Computed values

monoclinic Rb2AcUTe4 [P2/m] by r²SCAN+rVV10 → conduction-band effective mass along b 0.42 m_0, electron m* at 8° relative to the a axis 0.49 m_0, electron effective mass in a direction tilted 8 degrees from the perpendicular to the ab plane 0.78 m_0